Simulation summary

Sc4GeS2 [Cmcm] by r2SCAN -> bulk modulus 95 GPa
Ni2YSi2 [I4/mmm] by r2SCAN+rVV10, from the optical spectrum -> intraband plasma energy ħω_p 5.09 eV